First-principles data

Compound; Space group; Case; Functional; Remark; Result
ordered Hf₀.₇₅Ti₀.₂₅S₁.₇₅Se₀.₂₅; Cm, #8; neutral S vacancy (V(S)) (site 6 of 7), 36-atom cell, chemical potentials of the pure elements; HSE06+D3(BJ); doubtful: it includes the strain energy of another functional's geometry; formation enthalpy 3.33 eV
manganese diboride (MnB₂); P6/mmm, #191; substitutional Ga impurity at the B site (Ga(B)), site fraction 1/16; MS1; -; "electronic DOS in a window of about ±0.4 eV centered on the Fermi energy 0.167 states/eV per atom; total magnetic moment per cell 0.000 Bohr magnetons; largest local magnetic moment (spin contribution) 2.752 Bohr magnetons"
GaAl3P2As2; P-4m2; In substituting for Al (next to 4 As), 1 in 12; HSE; -; substitutional energy 0.74 eV
AgSe2NbO7; Cmcm; Al substituting for Se, 1 in 8; DD-RSH-CAM; -; "computed E_LUMO − E_HOMO 2.764 eV; total magnetic moment per cell 1 Bohr magnetons; largest local magnetic moment (spin contribution) 0.637 Bohr magnetons"